DFT results

crystal & symmetry & case & functional & calculated band gap [eV] \\
\hline
BaHfBi$_2$ & R-3m, no. 166 & biaxially strained by +1% in the (0001) plane & HSE & 0.00 \\
CsCu$_3$O$_2$ & P-3m1, no. 164 & - & RS-DDH & 3.27 \\